{"compound": "PdAu2In intermetallic", "space_group": "P3m1", "system": "-0.75% uniaxial strain along [11-20]", "method": "r2SCAN", "mean transverse strain [%]": 0.424}
{"compound": "Th3P4-type Hf3N4", "system": "+3% biaxial strain in the (110) plane, other dimensions held", "method": "PET-MAD-S 1.6 (machine-learned potential)", "energy relative to the unstrained cell [meV/atom]": 25.04, "mean in-plane stress, positive in tension [GPa]": 10.18}
{"compound": "C2H8CdN2O4Te2", "space_group": "P2_1/c", "system": "at 8 GPa", "method": "r2SCAN+rVV10", "hole mass (harmonic mean over directions) [m_e]": 1.364}
{"compound": "PICl6", "space_group": "P-421m", "method": "M08-SO", "theoretical band gap [eV]": 6.28}
{"compound": "ordered Ta0.2Nb0.8Ru", "space_group": "P2/m", "system": "+0.8% uniaxial strain along [001]", "method": "r2SCAN", "longest distance from Ta to its first shell of neighbours [Å]": 2.659, "mean transverse strain [%]": -0.273}
{"compound": "Fe2AgGa3 intermetallic", "space_group": "P4/mmm", "system": "spins ferromagnetic", "method": "PBEsol", "net magnetic moment [μB per atom]": 0.13}
{"compound": "GdCuIn intermetallic", "space_group": "P-62m", "method": "PBEsol+SOC", "density of states within about 0.2 eV of the Fermi level [states/eV per atom]": 0.560, "largest spin moment on one atom [μB]": 6.783, "largest orbital moment on one atom, in size [μB]": 0.057}
{"compound": "SnGeSi10", "space_group": "P3m1", "method": "MS0", "theoretical smallest direct gap [eV]": 1.062}